Simulation summary

trigonal InGa₂Al₃N₆ [P3m1] by HSE06@PBE => theoretical smallest direct gap 2.154 eV
Cd4Al6O12S [I-43m], -3% uniaxial strain along [111], other dimensions held by PBE => theoretical smallest direct gap 2.886 eV
Ge3Si [P-3m1], +0.8% uniaxial strain along [0001] by HSE06 => theoretical smallest direct gap 0.912 eV
14H-silicon carbide [P3m1] by PBE+D3 => theoretical smallest direct gap 2.964 eV; vs expt.: SiC (3C, F-43m): smallest direct gap 6.0 eV (298 K)
InGaO3 [R3c], +4.5% uniaxial strain along [0001], other dimensions held by PBEsol => theoretical smallest direct gap 1.419 eV; vs expt.: unstrained InGaO3 (β-Ga2O3 type, C2/m): band gap 3.3 eV (approximate)
natrite (sodium carbonate), (010) plane strained biaxially by +3%, remaining dimensions unchanged by HSE06@PBE => theoretical smallest direct gap 5.392 eV
rhombohedral bismuth ferrite [R3c], ε_biax = +2.25% in the (0001) plane by PBEsol => theoretical smallest direct gap 0.874 eV
WMoS₂Se₂, two-dimensional (2D) nanosheet, ε_biax = +0.75% in plane by PBEsol => theoretical smallest direct gap 1.518 eV